Calculated properties

Q: What does DFT (LDA) give for HfZrN2 (P-6m2)?
A: The density of states within about 0.4 eV of the Fermi level is 0.260 states/eV per atom.